Calculated properties

reaction Ru(tmm)(CO)3* → Ru(CH2C(CH)CH2)(CO)3* + H* on Ru(0001) precovered with 1.9 tmm per nm², 1.59 nm² cell, tmm: trimethylenemethane
functional: RPBE//rev-vdW-DF2
E_a from the adsorbed reactant: 0.45 eV
apparent activation barrier, referenced to the gas-phase reactant: 0.29 eV
E_TS(covered) − E_TS(clean), both relative to the gas phase: 0.77 eV

reaction Ti(CH3)2Cp2* → Ti(cyclo[CCHCHCHCH])(CH3)2(Cp)* + H* on Si-terminated C54-TiSi2(111) precovered with 17.6 Ti per nm², in-plane cell area 1.82 nm²
functional: RPBE//rev-vdW-DF2
remark: the program warned about an electronic state; it may split as it lands; the barrier may be too low, as DFT didn't follow the whole path
E_a from the adsorbed reactant: 0.11 eV

the reaction Mo(NH2)(OH)* → Mo(H2O)(NH)* on Mo/N-terminated β-Mo2N(001)
functional: rev-vdW-DF2
remark: this method missed its lab check; the program warned about an electronic state
E_a from the adsorbed reactant: 2.03 eV

the reaction CH2CH(CH2)O* → CH2CH(CH)O* + H* on Ir(211)
functional: RPBE//rev-vdW-DF2
E_a from the adsorbed reactant: 1.19 eV

loss of one H atom from adsorbed SiH2 to the surface, forming SiH* and H*, on Si-terminated WSi2(112) in the tetragonal phase
functional: RPBE//rev-vdW-DF2
remark: the barrier may be too low, as DFT didn't follow the whole path
E_a from the adsorbed reactant: 0.63 eV

CH3C(CH3)NH2* dissociation to CH3C(CH3)NH* + H* at the (111) surface of rhodium
functional: optB88-vdW//rev-vdW-DF2
remark: the same calculation in rev-vdW-DF2 missed its lab check
E_a from the adsorbed reactant: 1.28 eV

the reaction SiI2(CH3)2* → SiI(CH3)2* + I* on Mo(110)
functional: RPBE//rev-vdW-DF2
remark: it probably has a faster way to split; further bonds break past the saddle
E_a from the adsorbed reactant: 0.05 eV
apparent activation barrier, referenced to the gas-phase reactant: -0.17 eV

reaction Al(N(CH3)2)3Cl* → Al(N(CH3)2)2Cl* + N(CH3)2* on Al-terminated θ-CuAl2(001)
functional: rev-vdW-DF2
remark: this method missed its lab check
E_a from the adsorbed reactant: 0.55 eV

the reaction CH3N(CH)CHCN(CH3)CH3* → CH3N(CH)CHCN(CH2)CH3* + H* on Co(0001)
functional: r2SCAN+rVV10//rev-vdW-DF2
remark: the same calculation in rev-vdW-DF2 missed its lab check; its magnetic state may differ from rev-vdW-DF2's
E_a from the adsorbed reactant: 0.95 eV

reaction Rh(CH3CH(CH2)CH3)F2* → Rh(CH3CH(CH2)CH3)F* + F* on Al/Rh-terminated RhAl(110)
functional: r2SCAN+rVV10//rev-vdW-DF2
remark: the same calculation in rev-vdW-DF2 missed its lab check; further bonds break past the saddle
E_a from the adsorbed reactant: 0.70 eV

the reaction Al(CH3CH(CH2)CH3)(EtCp)* → Al(CH3CH(CH2)CH3)* + (EtCp)* on Al/Ni-terminated NiAl(110)
functional: RPBE//rev-vdW-DF2
E_a from the adsorbed reactant: 0.66 eV

Pt(CH3)(CO)2* → Pt(CH3)(CO)* + CO* reaction on silicon-terminated PtSi(011) (axes b < a < c)
functional: optB88-vdW//rev-vdW-DF2
remark: the same calculation in rev-vdW-DF2 missed its lab check
E_a from the adsorbed reactant: 0.24 eV